Calculated properties

| Formula | Symmetry | Functional | Result |
|---|---|---|---|
| VIr | I41/amd | r²SCAN | ρλ perpendicular to the c-axis 8.674 10⁻¹⁶ Ω m²; ρλ figure of merit for c-axis transport 8.414 10⁻¹⁶ Ω m² |
| Ta<sub>2</sub>CN | P3m1, #156 | r²SCAN | ρλ perpendicular to the c-axis 14.15 10⁻¹⁶ Ω m²; ρλ figure of merit for c-axis transport 8.787 10⁻¹⁶ Ω m² |
| NbRuAl<sub>2</sub> intermetallic | P4/mmm, #123 | r²SCAN | ρλ perpendicular to the c-axis 9.267 10⁻¹⁶ Ω m²; ρλ figure of merit for c-axis transport 10.79 10⁻¹⁶ Ω m² |
| Au | R-3m, #166 | GAM | ρλ perpendicular to the c-axis 8.702 10⁻¹⁶ Ω m²; ρλ figure of merit for c-axis transport 9.498 10⁻¹⁶ Ω m² |
| LaCa | R-3m | r²SCAN | ρλ perpendicular to the c-axis 10.88 10⁻¹⁶ Ω m²; ρλ figure of merit for c-axis transport 14.50 10⁻¹⁶ Ω m² |
| ScIr<sub>2</sub>Al<sub>3</sub> intermetallic | P6/mmm, #191 | GGA-PBEsol | ρλ perpendicular to the c-axis 14.15 10⁻¹⁶ Ω m²; ρλ figure of merit for c-axis transport 8.248 10⁻¹⁶ Ω m²; Poisson's ratio from the Hill-averaged bulk and shear moduli 0.281; isotropic aggregate V<sub>P</sub> 5.537 km/s; polycrystalline transverse sound velocity 3.057 km/s; Debye temperature from elastic constants 401.9 K |
| ZrTi2W | P4/mmm | r²SCAN | ρλ perpendicular to the c-axis 5.662 10⁻¹⁶ Ω m²; ρλ figure of merit for c-axis transport 11.62 10⁻¹⁶ Ω m² |
| ZnLa<sub>2</sub> intermetallic | P4/mmm, #123 | GGA-PBEsol | ρλ perpendicular to the c-axis 11.88 10⁻¹⁶ Ω m²; ρλ figure of merit for c-axis transport 19.71 10⁻¹⁶ Ω m²; Poisson's ratio from the Hill-averaged bulk and shear moduli 0.240; isotropic aggregate V<sub>P</sub> 3.186 km/s; polycrystalline transverse sound velocity 1.862 km/s; Debye temperature from elastic constants 202.3 K |